First-principles data

formula, space group, method, result
Ba2(CN2)Cl2, Cmce, DFT-PBE, mass per unit volume 4.27 g/cm³; formation energy with respect to competing phases 51 meV per atom; cohesive energy E_c 5.12 eV/atom
orthorhombic YbOsB4, Cmmm, DFT-r2SCAN, atomic volume 10.0 A^3/atom
LuOF, P4/nmm, r2SCAN+rVV10, mass per unit volume 9.31 g/cm³; formation energy with respect to competing phases 31 meV per atom; cohesive energy E_c 6.94 eV/atom
tetragonal Sr2RuP, P4/nmm, DFT-r2SCAN, mass per unit volume 3.99 g/cm³; formation energy with respect to competing phases 103 meV per atom; cohesive energy E_c 4.01 eV/atom; density of states at the Fermi energy 0.91 per eV per atom